DFT results

| Crystal | Symmetry | Case | Theory | Result |
|---|---|---|---|---|
| α-MgH2 | P42/mnm | - | PBEsol on HSE06 bands+SOC | spherically averaged electron mobility μ_n (300 K) 169.2 cm²/Vs; electron mobility in the ab plane at room temperature 160.8 cm²/Vs; μ_n (∥ c, T = 300 K) 185.9 cm²/Vs |
| titanium vanadium carbide (TiVC₂) | P4/mmm | - | r2SCAN | softest optical mode frequency at q = 0 (negative if unstable) 281.4 cm^-1 |
| Mg3NF3 | Pm-3m | +2.4% biaxial strain in the (111) plane, other dimensions held | HSE06@PBE | theoretical direct gap E_g,dir 4.817 eV |
| beryllium zinc sulfide (BeZnS₂) | R3m | +0.5% [0001] uniaxial strain | PET-MAD-S 1.6 (machine-learned potential) | volume 17.0 A^3/atom |
| TiSi2C3 | I-4m2 | - | PBEsol | lattice constant a 3.144 Å; cell parameter along the c axis 13.58 Å; density 3.465 g/cm^3; mean nearest-neighbour (NN) spacing 1.914 Å; minimum distance from Si to its nearest neighbors 1.890 Å; maximum first-shell bond length around silicon 1.912 Å |
| rhombohedral ScCuO₂ | - | +3% equibiaxial strain in (101̄0), other strain components zero | PBEsol | strain-induced change in total energy 26.10 meV per atom; average of the two in-plane principal stresses (tension taken as positive) 10.66 GPa |
| antifluorite Li₂Te | - | P = 4.5 GPa | GW (G0W0 from PBE) | theoretical bandgap energy 3.39 eV |
| intermetallic CrW | Pm3̄m | - | r2SCAN | volume 13.6 A^3/atom |